Formula, Space group, System, Method, Remark, Result
low quartz (SiO₂), -, "Zr substituting for Si next to an interstitial Cu atom, charge 0, spin 1/2, about C1 symmetry, nucleus: Cu with 3 O at 2.13 to 2.44 Å and 1 Zr at 2.61 Å, part of the defect and with the most spin", PBEsol on HSE06 geometries, "transition-metal guests' couplings missed their lab check; this charge is never the stable one; the orbital term is left out, and may be large", dipolar ⁶³Cu hyperfine coupling A_dip (A∥ = A_iso + 2A_dip) 21.3 MHz
zinc blende GaN with Be on 25% of the cation sites and Sn on 25% of the cation sites, -, "stress-free, one quasi-random Ga24Be12Sn12N48 cell", DFT-r2SCAN, not checked against measurements, total energy relative to the wurtzite structure 15.1 meV per formula unit
hydrolysis of the Mo–O bond in the MoO₃ cluster model MoO₂(OH)-OMoO₂OH by H2O in aqueous solution, -, "1 further explicit water, in pure water, hydrolysis", LC-ωPBE-D3(BJ)/SMD//B3LYP-D4, "this method missed its lab check; includes the metal's uptake of water; the metal may hold too few waters; forms with a further bridge, which can be much lower, were left out", "reactant-complex free energy at 25 °C, referenced to the free reactants 3.1 kJ mol⁻¹; Gibbs energy of the transition state relative to the separated reactants (Mo-O breaks and 2 H transfers, 25 °C) 36.8 kJ/mol; G(product complex) − G(separated reactants) at 25 °C 23.8 kJ mol⁻¹"
pristine (110) facet of Cu, -, "ordered monolayer of the thiol C18H38S (R-SH → RS* + ½ H2, R = octadecyl), 3.72 molecules per nm², 1 per cell", rev-vdW-DF2, this kind of calculation missed its lab check; without the metal adatoms that real thiolates bind; such tilts were far too large, off-normal tilt of the molecular chains 48 deg
ferroelectric Pca2_1 Hf₀.₅Zr₀.₅O₂(001) film sandwiched between Au(111) electrodes under short-circuit conditions, -, "8 cation planes thick, ordered alloy, fcc Au strained to fit the film, abrupt single-domain model, polarization counted from cubic fluorite", TASK on r²SCAN+rVV10 geometries, the same calculation in r2SCAN+rVV10 missed its lab check; an electrode reconstructed; includes any change in the interface's bonding, n-type Schottky barrier for P away from the electrode relative to P toward it -0.11 eV
Ru, P63/mmc, "Al-B pair (Al on Ru's site and interstitial B), 96-site supercell, 3.31 Å apart, sharing 3 host neighbours, B beside 6 Ru", RPBE on rescaled r²SCAN geometries, "not checked against measurements; the interaction reaches far, so further shells and periodic images may matter", "E_bind (> 0 attractive, < 0 repulsive) 0.120 eV"
reaction Ir(EtCp)(cod)* → Ir(EtCp)* + cod* on Ir(111) precovered with 1.2 (EtCp) per nm², -, "1.61 nm² cell, cod: 1,5-cyclooctadiene", RPBE//rev-vdW-DF2, "a lower path, on which other bonds change too, may exist; DFT didn't follow the whole path; the reactant is unbound in this method, so this means little", forward activation barrier from the adsorbed reactant 2.45 eV
tetragonal Ru₂Al₃, I4/mmm, "unsupported (110) film with a thickness of 0.22 nm, made, 1 atomic layer", PBEsol on rescaled r²SCAN geometries, -, "g(EF), electronic density of states per atom at the Fermi level 0.670 states/(eV atom)"